DFT (r2SCAN) gives the (010) surface of orthorhombic Mg₂SnS₃ (magnesium tin sulfide) in Immm, orthorhombic (11.0 Å slab) a surface energy of 0.15 J m-2.
RPBE predicts that WC-type VN(11-20) surface in P-6m2, hexagonal (5.5 Å slab) (remark: doubtful: it includes the strain energy of another functional's geometry) has a surface energy of 2.93 J m-2.
DFT (PBE) gives the (11-20) surface of In2PSb in R3m (8.9 Å film) a surface energy of 0.35 J m-2.
r2SCAN+rVV10 predicts that the (100) surface of monoclinic CrMnB₈ (chromium manganese boride) in C2/m, monoclinic (10.8 Å slab) (remark: doubtful: it includes the strain energy of another functional's geometry) has a surface energy of 4.22 J m-2.
DFT (r2SCAN) predicts that the (110) surface of tetragonal Mn₂CoPd intermetallic in P4/mmm, tetragonal (8.3 Å slab) (remark: doubtful: it includes the strain energy of another functional's geometry) has a surface energy of 2.03 J m-2.
DFT (PBE) predicts that rhombohedral Pb₂SSe(11-20) surface in R-3m, rhombohedral (10.8 Å slab) has a surface energy of 0.42 J m-2.
revPBE predicts that w-BN(10-10) surface in P6₃mc, hexagonal (11.0 Å slab) (remark: doubtful: it includes the strain energy of another functional's geometry) has a surface energy of 1.78 J m-2.
DFT (PBE) predicts that the (11-20) surface of hexagonal MnBi intermetallic in P6₃/mmc, hexagonal (4.3 Å slab) has a surface energy of 0.56 J m-2.
DFT (PBE) predicts that monoclinic Al₆AsP₂Sb₃(010) surface in Cm, monoclinic (12.4 Å slab) (remark: doubtful: it includes the strain energy of another functional's geometry) has a surface energy of 0.57 J m-2.
DFT (PBE) predicts that orthorhombic NbTi₂CN₂(001) surface in Immm, orthorhombic (4.6 Å slab) (remark: doubtful: it includes the strain energy of another functional's geometry) has a surface energy of 2.51 J m-2.
DFT (PBEsol) gives full-Heusler AlFeCo₂(110) surface (4.0 Å slab) a surface energy of 2.55 J m-2.
DFT (LDA) gives the (001) surface of TiO₂(B) (19.0 Å slab) (remark: doubtful: it includes the strain energy of another functional's geometry) a surface energy of 0.80 J m-2. Measurements on TiO2 (rutile, P42/mnm) find a mean surface energy of 2.2 J/m² (surface enthalpy).
DFT (PBE) gives the (11-20) surface of trigonal MgCd₂O₃ (magnesium cadmium oxide) in P3m1, trigonal (5.2 Å slab) a surface energy of 0.80 J m-2.
PET-OMat-S (machine-learned potential) predicts that the (100) surface of orthorhombic CoAuSi₂ (cobalt gold silicide) in Pmn2₁, orthorhombic (7.0 Å slab) has a surface energy of 1.22 J m-2.
DFT (LDA) predicts that tetragonal GaNO₄(100) surface in I-4, tetragonal (9.1 Å slab) (remark: doubtful: it includes the strain energy of another functional's geometry) has a surface energy of -0.26 J m-2.
PET-OMat-S+D3(BJ) (machine-learned potential) gives rhombohedral In₂PAs(11-20) surface in R3m, rhombohedral (4.3 Å slab) a surface energy of 0.61 J m-2.